Calculated properties

Within HISS, Be on the Si site in 3C-SiC (total magnetic moment 2 μB for q = 0 and 1 μB for q = -1) (remark: the spin is unsure; this method missed its lab check) is found to have an ε(0/-) − Ev of 0.66 eV and an Ec − ε(0/-) of 2.09 eV. As measured, SiC (6H, P63mc) has a defect level above the valence band of 0.4 eV (for Be, acceptor) and a defect level above the valence band of 420 meV (for Be, 300 to 1000 K, acceptor, Hall data).
Within r2SCAN+rVV10 + SOC, Zr-substitutional Fe in freestanding ML 1T-ZrS2 (remark: such values missed their lab check) is found to have an ε(2+/+) − Ev of -0.40 eV, an Ec − ε(2+/+) of 1.90 eV, a Fermi-level position of the +2/+1 charge-state transition, with the vacuum level as zero of -7.16 eV, an ε(-/2-) − Ev of 1.68 eV, an Ec − ε(-/2-) of -0.19 eV and a Fermi-level position of the -1/-2 charge-state transition, with the vacuum level as zero of -5.07 eV.
Within HSE, Nb on the B site in c-BAs (remark: less sure for a partly filled d or f shell; a charge may not be stable) is found to have an ε(2+/+) − Ev of 0.03 eV, an Ec − ε(2+/+) of 1.80 eV, an ε(-/2-) − Ev of 1.70 eV and an Ec − ε(-/2-) of 0.13 eV.
Ba on the Al site in cubic ordered In0.25Al0.75P [P-43m] (atomically ordered alloy) was studied in DD-RSH-CAM (remark: a charge may not be stable; this method missed its lab check), where its ε(2+/+) − Ev equals 0.42 eV, its Ec − ε(2+/+) equals 2.13 eV, its ε(+/0) − Ev equals 0.43 eV and its Ec − ε(+/0) equals 2.12 eV.
Ru in an interstitial position in rocksalt PbSe was studied in HSE (remark: a lower state may be missing; spin-orbit coupling matters here, and is left out; less sure for a partly filled d or f shell; this method missed its lab check), where its ε(+/0) − Ev equals 0.70 eV and its Ec − ε(+/0) equals 0.02 eV.
Within rev-vdW-DF2, CO on Se's site in free-standing monolayer 1T-PtSe2 (remark: an unsure charge correction; such values missed their lab check) is found to have an ε(2+/+) − Ev of -0.74 eV, an Ec − ε(2+/+) of 2.05 eV and a Fermi-level position of the +2/+1 charge-state transition, with the vacuum level as zero of -6.61 eV.
Within DD-r2SCAN, a defect pair of Ta on the Hf site and Al on the Hf site in orthorhombic HfO2 [Pca21] (most stable geometry for each charge state) (remark: not checked against measurements) is found to have an ε(+/0) − Ev of 1.33 eV, a pressure coefficient of ε(+1/0) − EV of -3 meV/GPa and a d(EC − ET)/dp, +1/0 level of 15 meV/GPa.
An oxygen divacancy in ordered Hf0.5Zr0.5O2 [Pc] (on the O site with 2 Hf + 1 Zr neighbours at a mean 2.11 Å and the O site with 2 Hf + 2 Zr neighbours at a mean 2.19 Å, net spin 1 μB at charge +3 and 0 μB at charge +2, metastable configuration at charge +3) was studied in HSE (remark: one charge is never the lowest (negative U); the pair isn't bound at some charges), where its ε(3+/2+) − Ev equals 3.55 eV and its Ec − ε(3+/2+) equals 2.07 eV.
La on the Ge site in rutile GeO2 was studied in G0W0 from r2SCAN + r2SCAN relaxation energies (remark: less sure for a partly filled d or f shell; the host's gap may be too narrow; not converged with the cell's size; not checked against measurements), where its ε(0/-) − Ev equals 0.84 eV.
Within DD-RSH-CAM, W on the Zn site in tetragonal ordered Mg0.5Zn0.5Se [P-4m2] (atomically ordered alloy) (remark: spin-orbit coupling matters here, and is left out; less sure for a partly filled d or f shell) is found to have an ε(2+/+) − Ev of 1.60 eV, an Ec − ε(2+/+) of 2.15 eV, an ε(+/0) − Ev of 2.43 eV, an Ec − ε(+/0) of 1.32 eV, an ε(0/-) − Ev of 3.25 eV and an Ec − ε(0/-) of 0.50 eV.
Within HISS, a nitrogen–aluminum divacancy in w-AlN (N↑ − N↓ equivalent to 1 μB at q = +1 and 0 μB at q = 0, higher-lying local minimum at q = 0) (remark: this method missed its lab check) is found to have an ε(+/0) − Ev of 2.23 eV and an Ec − ε(+/0) of 4.39 eV.
Within HSE, a defect pair of a substitutional S dopant and a substitutional N dopant in c-Si (most stable geometry for each charge state) is found to have an ε(+/0) − Ev of 1.06 eV, a pressure coefficient of ε(+1/0) − EV of -10 meV/GPa and a d(EC − ET)/dp, +1/0 level of -8 meV/GPa.
Within r2SCAN+rVV10 with HSE06 band edges, Br on the S site in stibnite Sb2S3 [Pnma] (Wyckoff position 4c, coordinated by 3 Sb at an average distance of 2.75 Å) (remark: this method missed its lab check) is found to have an ε(+/-) − Ev of 1.44 eV and an Ec − ε(+/-) of 0.39 eV.
Within r²SCAN, Ti on the Si site in sinoite (Si2N2O) (total magnetic moment 1 μB for q = -1 and 2 μB for q = -2) (remark: one charge is never the lowest (negative U); the spin is unsure; one charge would lose its carrier to a band; this method missed its lab check) is found to have an ε(-/2-) − Ev of 5.85 eV and an Ec − ε(-/2-) of -0.22 eV.
Within DD-r2SCAN, a defect pair of an Al monovacancy and Si on the Al site in zincblende AlAs (most stable geometry for each charge state) (remark: not checked against measurements) is found to have an ε(-/2-) − Ev of 1.24 eV, a pressure coefficient of ε(-1/-2) − EV of -4 meV/GPa and a d(EC − ET)/dp, -1/-2 level of -14 meV/GPa.
Within r2SCAN with HSE06 band edges + a polaron self-interaction correction, Bi on Si's site in Si2CN4 [Aea2] (remark: spin-orbit coupling matters here, and is left out; the host's gap may be too narrow; this method missed its lab check) is found to have an ε(0/-) − Ev of 2.03 eV and an Ec − ε(0/-) of 3.75 eV.